First-principles data

Within PBEsol, Sn₂N₂S (P6₃/mmc, No. 194) is found to have a softest optical mode frequency at q = 0 (negative if unstable) of -35.77 1/cm.

Within PBE, copper indium telluride (C2/m, No. 12) is found to have a softest optical mode frequency at q = 0 (negative if unstable) of 45.04 1/cm.